MgZr2Si [P4/mmm] was studied in PET-MAD-S 1.6 (machine-learned potential), where its Voigt–Reuss–Hill shear modulus equals 42.84 GPa, its Young's modulus E in the Hill approximation equals 111.1 GPa, its C11 equals 129.0 GPa, its C12 equals 94.07 GPa, its C13 equals 62.85 GPa and its C33 equals 126.5 GPa. InAl4P2Sb3 [Cm] was studied in PET-OMat-S (machine-learned potential), where its Voigt–Reuss–Hill shear modulus equals 30.40 GPa, its Young's modulus E in the Hill approximation equals 77.10 GPa, its highest zone-center phonon frequency of the computed cell equals 391.7 cm^-1, its Poisson's ratio (Voigt–Reuss–Hill average) equals 0.268, its theoretical Vickers hardness (Hv, empirical model) equals 4.591 GPa and its polycrystalline longitudinal sound velocity equals 4.893 km/s. Within MACE-MPA-0 (machine-learned potential), ScC3O6H3 [R3m] is found to have a Voigt–Reuss–Hill shear modulus of 36.20 GPa, a Young's modulus E in the Hill approximation of 91.13 GPa, a C11 of 140.8 GPa, a C12 of 70.83 GPa, a C13 of 28.75 GPa and a C33 of 75.27 GPa. Within PBEsol, Rb5AgO2Te [P4/mmm] is found to have a Voigt–Reuss–Hill shear modulus of 9.54 GPa, a Young's modulus E in the Hill approximation of 24.96 GPa, a C11 of 39.12 GPa, a C12 of 8.40 GPa, a C13 of 13.73 GPa and a C33 of 47.05 GPa. Within PET-OMat-S+D3(BJ) (machine-learned potential), CuTl3P2Te2 [P-4m2] is found to have a Voigt–Reuss–Hill shear modulus of 18.30 GPa, a Young's modulus E in the Hill approximation of 48.69 GPa, a C11 of 75.37 GPa, a C12 of 27.62 GPa, a C13 of 40.69 GPa and a C33 of 61.51 GPa. Cd2Al2Se5 [P-3m1] was studied in LDA, where its Voigt–Reuss–Hill shear modulus equals 19.50 GPa, its Young's modulus E in the Hill approximation equals 50.74 GPa, its C11 equals 90.49 GPa, its C12 equals 40.27 GPa and its C13 equals 21.39 GPa. Within PET-OMat-S (machine-learned potential), Zn3Ga3Sb2AsS3 [Cm] is found to have a Voigt–Reuss–Hill shear modulus of 31.21 GPa, a Young's modulus E in the Hill approximation of 78.32 GPa, a highest zone-center phonon frequency of the computed cell of 294.1 cm^-1, an enthalpy of mixing ΔH_mix from the R3m end members ZnGaAsS and ZnGaSbS of 2.314 meV atom⁻¹, a Poisson's ratio (Voigt–Reuss–Hill average) of 0.255 and a polycrystalline longitudinal sound velocity of 4.502 km/s. Within PET-OMat-S (machine-learned potential), Ni2CuGa3 [P-3m1] is found to have a Voigt–Reuss–Hill shear modulus of 30.02 GPa, a Young's modulus E in the Hill approximation of 83.76 GPa, a C11 of 199.4 GPa, a C12 of 111.4 GPa, a C13 of 89.74 GPa and a C33 of 217.9 GPa. Within SevenNet-l3i5 (machine-learned potential), Rb3TeO3F3 [R3] is found to have a Voigt–Reuss–Hill shear modulus of 11.66 GPa, a Young's modulus E in the Hill approximation of 30.96 GPa, a C11 of 47.60 GPa, a C12 of 26.80 GPa, a C13 of 22.67 GPa and a C33 of 34.97 GPa. Mn4Zn3GaGe4 [Amm2] was studied in MACE-MPA-0 (machine-learned potential), where its Voigt–Reuss–Hill shear modulus equals 39.68 GPa, its Young's modulus E in the Hill approximation equals 102.6 GPa, its highest zone-center phonon frequency of the computed cell equals 213.0 cm^-1, its enthalpy of mixing ΔH_mix from the I4/mmm end members MnGaGe and MnZnGe equals 3.570 meV atom⁻¹, its Poisson's ratio (Voigt–Reuss–Hill average) equals 0.293 and its polycrystalline longitudinal sound velocity equals 4.334 km/s. MoSi2C3 [P3m1] was studied in PET-OMat-S (machine-learned potential), where its Voigt–Reuss–Hill shear modulus equals 102.5 GPa, its Young's modulus E in the Hill approximation equals 263.6 GPa, its C11 equals 363.6 GPa, its C12 equals 121.6 GPa, its C13 equals 110.1 GPa and its C33 equals 434.3 GPa. Ag2MgSiO4 [I-42m] was studied in SevenNet-0 (machine-learned potential), where its Voigt–Reuss–Hill shear modulus equals 28.17 GPa, its Young's modulus E in the Hill approximation equals 77.62 GPa, its C11 equals 126.2 GPa, its C12 equals 94.76 GPa, its C13 equals 87.10 GPa and its C33 equals 166.6 GPa. Within PBEsol, YAlO2S [P4mm] is found to have a Voigt–Reuss–Hill shear modulus of 69.26 GPa, a Young's modulus E in the Hill approximation of 175.6 GPa, a C11 of 250.3 GPa, a C12 of 111.2 GPa and a C13 of 65.74 GPa. wurtzite boron phosphide [P63mc] was studied in PET-OMAD-S (machine-learned potential), where its Voigt–Reuss–Hill shear modulus equals 137.6 GPa, its Young's modulus E in the Hill approximation equals 321.9 GPa, its Poisson's ratio (Voigt–Reuss–Hill average) equals 0.170, its polycrystalline longitudinal sound velocity equals 10.73 km/s, its polycrystalline shear wave velocity equals 6.770 km/s and its elastic-constant Debye temperature TD equals 981.1 K. As measured, BP (F-43m) has a shear modulus of 136 GPa, a Young's modulus of 324 GPa, a Poisson's ratio of 0.19 and a Debye temperature of 985 K. Within PBEsol, CaNi3Al2 [P6/mmm] is found to have a Voigt–Reuss–Hill shear modulus of 70.33 GPa, a Young's modulus E in the Hill approximation of 175.3 GPa, a C11 of 190.4 GPa, a C12 of 57.48 GPa, a C13 of 77.65 GPa and a C33 of 242.4 GPa. Within PBEsol, pyrite-type GeN2 is found to have a Voigt–Reuss–Hill shear modulus of 230.9 GPa, a Young's modulus E in the Hill approximation of 533.6 GPa, a C11 of 521.7 GPa, a C12 of 126.2 GPa and a C44 of 256.1 GPa.